{"compound": "AgHg₄SbTe₃", "space_group": "#215", "method": "r2SCAN+rVV10", "density [g/cm³]": 8.23, "energy above competing phases [meV/atom]": 85, "cohesive energy [eV/atom]": 1.85, "states at Fermi level [per eV per atom]": 0.05}
{"compound": "AlHfBO₅", "space_group": "#19", "method": "r²SCAN", "density [g/cm³]": 6.90, "energy above competing phases [meV/atom]": 98, "cohesive energy [eV/atom]": 6.97}
{"compound": "PtSi₂O₆", "space_group": "#2", "method": "r²SCAN", "density [g/cm³]": 5.06, "energy above competing phases [meV/atom]": 99, "cohesive energy [eV/atom]": 5.69}
{"compound": "CoTa₂O₇", "space_group": "#15", "method": "r2SCAN+U+rVV10", "density [g/cm³]": 7.85, "energy above competing phases [meV/atom]": 118}
{"compound": "Sc4Zr5S9", "space_group": "P-6m2", "method": "r2SCAN+rVV10", "density [g/cm³]": 4.81, "energy above competing phases [meV/atom]": 47, "cohesive energy [eV/atom]": 6.11, "states at Fermi level [per eV per atom]": 0.36}
{"compound": "ZrGe₃", "space_group": "#63", "method": "r²SCAN", "density [g/cm³]": 6.99, "energy above competing phases [meV/atom]": 99, "cohesive energy [eV/atom]": 4.70, "states at Fermi level [per eV per atom]": 0.24}
{"compound": "Ti₄MoGe₃", "space_group": "#140", "method": "r²SCAN", "density [g/cm³]": 6.69, "energy above competing phases [meV/atom]": -2, "cohesive energy [eV/atom]": 5.16, "states at Fermi level [per eV per atom]": 0.50}
{"compound": "Sc₃O₄", "space_group": "#14", "method": "r²SCAN", "density [g/cm³]": 3.64, "energy above competing phases [meV/atom]": 65, "cohesive energy [eV/atom]": 6.96}
{"compound": "Ge3Se4", "space_group": "R-3m", "system": "no spin", "method": "r2SCAN+rVV10", "density [g/cm³]": 5.73, "cohesive energy [eV/atom]": 3.48, "states at Fermi level [per eV per atom]": 0.352}
{"compound": "TiVS₂", "space_group": "#194", "method": "r²SCAN", "density [g/cm³]": 4.47, "energy above competing phases [meV/atom]": 56, "cohesive energy [eV/atom]": 5.25, "states at Fermi level [per eV per atom]": 0.18}
{"compound": "W₄Al", "space_group": "#166", "method": "r²SCAN", "density [g/cm³]": 16.18, "cohesive energy [eV/atom]": 7.10, "states at Fermi level [per eV per atom]": 0.448}
{"compound": "TiO", "space_group": "#189", "system": "NSP calculation", "method": "r2SCAN+U", "density [g/cm³]": 5.12, "states at Fermi level [per eV per atom]": 0.091, "experiment": "TiO (NaCl type, Fm-3m): density 4.93 g/cm³ (vacancies on both sublattices)"}
{"compound": "HfHO", "space_group": "#129", "method": "r2SCAN+rVV10", "density [g/cm³]": 10.78, "energy above competing phases [meV/atom]": 172, "cohesive energy [eV/atom]": 6.00, "states at Fermi level [per eV per atom]": 0.22}
{"compound": "YPtGe", "space_group": "#62", "method": "r²SCAN", "density [g/cm³]": 10.19, "energy above competing phases [meV/atom]": -82, "cohesive energy [eV/atom]": 5.79, "states at Fermi level [per eV per atom]": 0.39}
{"compound": "LaBiO₂", "space_group": "#194", "system": "NSP calculation", "method": "r2SCAN+rVV10", "density [g/cm³]": 7.54, "cohesive energy [eV/atom]": 5.60, "states at Fermi level [per eV per atom]": 0.142}
{"compound": "K₄AgTeS₂", "space_group": "#5", "method": "r²SCAN", "density [g/cm³]": 2.65, "energy above competing phases [meV/atom]": 34, "cohesive energy [eV/atom]": 2.82}
{"compound": "BaMo₂O₇", "space_group": "#2", "method": "r²SCAN", "density [g/cm³]": 4.90, "energy above competing phases [meV/atom]": 6, "cohesive energy [eV/atom]": 5.80}
{"compound": "InAlTe₃", "space_group": "#9", "method": "r2SCAN+rVV10", "density [g/cm³]": 5.10, "energy above competing phases [meV/atom]": 9, "cohesive energy [eV/atom]": 3.24}
{"compound": "CoGeMo₂Se₆", "space_group": "#164", "method": "r2SCAN+rVV10", "density [g/cm³]": 6.60, "energy above competing phases [meV/atom]": 184, "cohesive energy [eV/atom]": 4.13, "states at Fermi level [per eV per atom]": 0.31}
{"compound": "SiO₂", "space_group": "#10", "method": "r²SCAN", "density [g/cm³]": 3.98, "energy above competing phases [meV/atom]": 235, "cohesive energy [eV/atom]": 6.24, "experiment": "SiO2 (amorphous, fused quartz): density 2200 kg/m³ (298 K); SiO2 (α-quartz, P3121): cohesive energy 1857 kJ/mol (298 K, atomisation enthalpy at 25 °C)"}
{"compound": "BaPt₂O₅", "space_group": "#164", "method": "r²SCAN", "density [g/cm³]": 8.86, "energy above competing phases [meV/atom]": 33, "cohesive energy [eV/atom]": 4.74}
{"compound": "Fe2AlVO6", "space_group": "R3", "method": "r2SCAN+U", "density [g/cm³]": 4.88, "energy above competing phases [meV/atom]": 25}
{"compound": "SrGe₂O₄", "space_group": "#2", "method": "r²SCAN", "density [g/cm³]": 4.59, "cohesive energy [eV/atom]": 5.13}
{"compound": "MnF₃", "space_group": "#15", "method": "r2SCAN+U", "density [g/cm³]": 3.67, "energy above competing phases [meV/atom]": -82, "experiment": "density 3.701 g/cm³ (monoclinic, VF3 type, powder, 291 K, X-ray diffraction)"}